At the LAK level, NaC (Fm-3m) (remark: doubtful: it includes the strain energy of another functional's geometry) shows an energy relative to the I41/acd phase of 2521 meV/atom.